hybrid DFT (HSE06) gives one N atom replacing one O atom in a-InGaZnO₄ (avg. of 3 sites, 2 Ga + 1 Zn around the substituted O position) (remark: a learned potential made the glass; not checked against measurements, and a related check on crystals missed; a single hole may be bound too weakly) an effective electron–electron correlation energy U of 0.18 eV.
DFT (r2SCAN) predicts that the asymmetric 21.8° grain boundary (1 -5 3)/(1 -17 5) (Σ21) in CsCl-type IrAl has an interfacial excess volume per unit area of 0.53 Å, a minimum Al–Al separation of 2.55 Å, a nearest-neighbour Al–Ir spacing (minimum) of 2.41 Å and a minimum Ir–Ir separation of 2.57 Å.
HSE06-D3(BJ)//r2SCAN+rVV10 gives the reaction GeH4 → GeH3* + H* (with the H going to the surface's O, opening one of the surface's Si-O bonds) on amorphous SiO2 with 4.1 OH per nm² (1.45 nm² cell) (remark: r2SCAN+rVV10 missed its lab check on barriers; one patch of a glass that a learned potential made; the reference surface relaxed to a lower form; the slab has a lower form) an activation energy from the adsorbed state of 2.39 eV and a transition-state energy referenced to the reactants at infinite separation of 1.98 eV.
HSE06-D3(BJ)//r2SCAN+rVV10 gives the etch step (*Si)SiI3 + HF(g) + H2O(g) → *SiH + H2O(g) + SiI3F(g) (HF breaking the last Si-Si back bond, with H2O as the proton's relay) on H-covered Si(111) with one adatom bound to each topmost Si (1.15 nm² surface cell) (remark: r2SCAN+rVV10 missed its lab check on barriers; the saddle covers only part of the step) an activation barrier relative to the adsorbed reactants of 2.22 eV, a ΔE‡ measured from the separated reactants of 1.44 eV and an Ea,rev (from adsorbed products) of 2.46 eV.
r2SCAN ΔSCF on r2SCAN+rVV10 geometries predicts that a surface Hf atom (bonded to 4 O and 2 F, and to O of the adsorbate; 1.0 Å below the adsorbate-free surface's top heavy atom) beside intact adsorbed MeOH on fluorine-terminated m-HfO₂(001) with a bridging F density of 7.6 nm⁻² (coverage 0.95 × 10¹⁴ cm⁻²) (remark: its lab check passed, but had no case like this; one of several forms of this termination; the surface is metastable, as it has a lower form; its calibration, in a metal, may not carry over; less sure for a transition metal in a compound) has a Hf 4f7/2 binding energy (referenced to the vacuum level of the adsorbate-free surface, calibrated to one measured line) of 22.71 eV.
r2SCAN with semicore states predicts that an O atom (bonded to 1 In and 2 Ga at 1.84 to 2.18 Å) in amorphous oxide of In and Ga in the atomic ratio 3:1 (pristine, quenched model 3) (remark: such values missed their lab check; a learned potential made the glass) has a C_Q(¹⁷O) of 3.84 MHz.
hybrid DFT (HSE06) predicts that V_O–N complex near the a-SiO₂/a-InGaZnO₄ interface (3.3 Å from interface 1 on the amorphous InGaZnO₄ side) (remark: one site in one model) has a net spin moment, q = +2 of 1 μ_B, a nearest-neighbor distance of the N atom, to O, charge state +2 of 1.343 Å, an IAO-based partial atomic charge on N at total charge +2 of -0.28 e and a largest atomic Hirshfeld spin population, on N, charge state +2 of 0.65 μ_B.
RPBE on rescaled r2SCAN geometries gives brittle cleavage parallel to the (001) crystallographic plane of Ni1 Si1 [Pnma] (MnP-type, b < a < c, cleaved between atomic layers 0.93 Å apart, both faces Si-terminated) (remark: not checked against measurements) a relaxed cleavage energy (sum over both faces, 1×1 cell) of 3.41 J/m^2, an unrelaxed work of separation (both surfaces combined) of 3.59 J/m^2 and an ideal cleavage strength (rigid separation, estimated at the opening where the r2SCAN stress peaks) of 26.4 GPa.
CCSD(T) with measured sublimation enthalpies and rev-vdW-DF2's formation energy of the solid predicts that the reaction 2 RuH2(PF3)4(g) + 3 SiH4(g) → Ru2Si3(s) + 8 PF3(g) + 8 H2(g) has a reaction enthalpy ΔH at T = 298 K of 0.73 eV.
r2SCAN + T-matrix and Boltzmann transport predicts that Sc substituting for Si (Sc_Si) in 4H-SiC (1×10²⁰ cm⁻³ defects of charge -1 on quasi-cubic Si sites of the 4H lattice, mean over crystal directions, ignoring scattering by free carriers) (remark: this method missed its lab check on dopants that give free carriers; the defect's scattering is probably a little low) has a phonon thermal conductivity kph at 300 K for a Casimir length of 20 nm of 25.8 W/mK, a phonon thermal conductivity kph at 300 K for a Casimir length of 100 nm of 55.8 W/mK and a phonon thermal conductivity kph at 300 K for a Casimir length of 1000 nm of 102 W/mK.
r2SCAN on HSE06 geometries predicts that a complex of H at an interstitial site and H at an interstitial site (Hᵢ–Hᵢ) in beta-Si₃N₄ (charge -1, spin 1/2, about Cs symmetry, nucleus: Si with 4 N at 1.74 to 1.85 Å, with the most spin, mean of 2 alike) (remark: this charge is never the stable one) has a N↑ − N↓ in the atom's Voronoi cell of 0.241 electrons.
harmonic transition-state theory on optB88-vdW//rev-vdW-DF2 predicts that the reaction Ru(tmm)(CO)3* → Ru(CO)3* + tmm* on Ru(0001) precovered with 5.0 O per nm² (1.59 nm² cell, tmm: trimethylenemethane) (remark: the same calculation in rev-vdW-DF2 missed its lab check on clean surfaces' barriers; DFT didn't follow the whole path; may be too fast, as any rise to the separated fragments isn't counted) has a 200 °C forward rate constant, log10(k/s⁻¹) of 6.0, a 300 °C forward rate constant, log10(k/s⁻¹) of 7.2, a 400 °C forward rate constant, log10(k/s⁻¹) of 8.0 and a log10 of the reactive uptake coefficient at 300 °C, excluding site blocking by the layer of 0.0.
PBEsol on r2SCAN geometries predicts that Nb_Ta substitutional defect in amorphous Ta₄N₅ (avg. over sites) (remark: not checked against measurements; a learned potential made the glass; sites were chosen for an easy hop of the host's atom) has an energy gained on bringing a Ta vacancy from far away to a neighbouring site of -0.12 eV, an Em (hop into adjacent Ta vacancy) of 0.90 eV and a vacancy-hop activation energy relative to Ta self-diffusion (migration barrier difference minus binding energy) of 0.07 eV.
DFT (LDA) predicts that hexagonal wurtzite GaN with a cation-site Be fraction of 8.33% and an anion-site O fraction of 8.33% (fully relaxed, one Ga₄₄Be₄N₄₄O₄ SQS, lowest unconstrained polarization switching pathway found for 48 f.u.) (remark: not checked against measurements) has an activation barrier for ferroelectric switching of 114.4 meV per formula unit.
optB88-vdW//r2SCAN+rVV10 gives the reaction Mo(PhEt)2 → Mo(PhEt)* + PhEt* (Mo(PhEt)2 = bis(ethylbenzene)molybdenum) at a full inhibitor layer of bis(dimethylamino)dimethylsilane (bound by SiMe2(NMe2)2 → SiC6H17N2* + ½ H2; 2.0 per nm²) on clean Mo(110) (1.54 nm² supercell) (remark: not checked against measurements; a higher saddle may lie on the way; a structure isn't fully relaxed; from a constrained structure, not a true saddle; the inhibitors move aside, over an unknown barrier) a transition-state energy referenced to the reactants at infinite separation of 2.96 eV and a ΔE‡ shift of the TS level by the inhibitor (inhibited − uninhibited, best site on each) of 5.89 eV.
CCSD(T)//ωB97X-D3(BJ) predicts that gaseous InCl3(AsH3) (name: (arsine)trichloroindium) (remark: not checked against measurements; DFT may falsely share the charge between the ion's pieces) has an ionization energy (adiabatic, cation in loosely held pieces) of 9.61 eV.